Within r2SCAN+rVV10, PmBr2Cl (space group Cmcm) is found to have a valence band DOS mass of 2.0 m_0, a 300 K effective density of valence-band states N_V of 7.3e+19 cm^-3 and an energy separation ΔE to the next valence band of 0.15 eV.

Within r2SCAN+rVV10, LaPSe4 (space group P21/m) is found to have a valence band DOS mass of 3.8 m_0, a 300 K effective density of valence-band states N_V of 1.9e+20 cm^-3 and an energy separation ΔE to the next valence band of 0.09 eV.

CaSn2F6 (space group P-1, triclinic) was studied in r2SCAN+rVV10, where its valence band DOS mass equals 3.8 m_0, its 300 K effective density of valence-band states N_V equals 1.8e+20 cm^-3 and its energy separation ΔE to the next valence band equals 0.55 eV.

Within r2SCAN+rVV10, Cd5ZnBr12 (space group C2/m, monoclinic) is found to have a valence band DOS mass of 9.8 m_0, a 300 K effective density of valence-band states N_V of 7.7e+20 cm^-3 and an energy separation ΔE to the next valence band of 0.00 eV.

AgHBr3 (space group P-1, triclinic) was studied in r2SCAN+rVV10, where its valence band DOS mass equals 3.1 m_0, its 300 K effective density of valence-band states N_V equals 1.4e+20 cm^-3 and its energy separation ΔE to the next valence band equals 0.02 eV.

Within r2SCAN+rVV10, Sr(ClO4)2·4H2O (space group P-1) is found to have a valence band DOS mass of 14 m_0, a 300 K effective density of valence-band states N_V of 1.3e+21 cm^-3 and an energy separation ΔE to the next valence band of 0.00 eV.

C2H6MgO6 (space group Pbca, orthorhombic) was studied in r2SCAN+rVV10, where its valence band DOS mass equals 9.8 m_0, its 300 K effective density of valence-band states N_V equals 7.7e+20 cm^-3 and its energy separation ΔE to the next valence band equals 0.00 eV.

Within r2SCAN+rVV10, GaAlSe3 (space group Cmc21, orthorhombic) is found to have a valence band DOS mass of 2.0 m_0, a 300 K effective density of valence-band states N_V of 6.9e+19 cm^-3 and an energy separation ΔE to the next valence band of 0.15 eV.

Within r2SCAN+rVV10, LiRhCl4 (space group P2/m, monoclinic) is found to have a valence band DOS mass of 6.1 m_0, a 300 K effective density of valence-band states N_V of 3.8e+20 cm^-3 and an energy separation ΔE to the next valence band of 0.02 eV.

AlCl2F (space group Immm, orthorhombic) was studied in r2SCAN+rVV10, where its valence band DOS mass equals 4.3 m_0, its 300 K effective density of valence-band states N_V equals 2.2e+20 cm^-3 and its energy separation ΔE to the next valence band equals 0.27 eV.

Within r2SCAN+rVV10, In(TeO3)F (space group P21/c, monoclinic) is found to have a valence band DOS mass of 5.4 m_0, a 300 K effective density of valence-band states N_V of 3.1e+20 cm^-3 and an energy separation ΔE to the next valence band of 0.00 eV.

PuI4 (space group P-1, triclinic) was studied in r2SCAN+rVV10, where its valence band DOS mass equals 3.9 m_0, its 300 K effective density of valence-band states N_V equals 1.9e+20 cm^-3 and its energy offset ΔE to the next same-spin valence band equals 0.01 eV.

Within r2SCAN+rVV10, Cu2ZrSe3 (space group P21/m, monoclinic) is found to have a valence band DOS mass of 2.4 m_0, a 300 K effective density of valence-band states N_V of 9.6e+19 cm^-3 and an energy separation ΔE to the next valence band of 0.41 eV.

Within r2SCAN+rVV10, ScInCl6 (space group C2, monoclinic) is found to have a valence band DOS mass of 4.3 m_0, a 300 K effective density of valence-band states N_V of 2.3e+20 cm^-3 and an energy separation ΔE to the next valence band of 0.06 eV.

Within r2SCAN+rVV10, InSeCl (space group P21/c) is found to have a valence band DOS mass of 7.9 m_0, a 300 K effective density of valence-band states N_V of 5.6e+20 cm^-3 and an energy separation ΔE to the next valence band of 0.00 eV.

C16H20Mo6N6O22Zn (space group P-1, triclinic) was studied in r2SCAN+rVV10, where its valence band DOS mass equals 12 m_0, its 300 K effective density of valence-band states N_V equals 1.1e+21 cm^-3 and its energy separation ΔE to the next valence band equals 0.03 eV.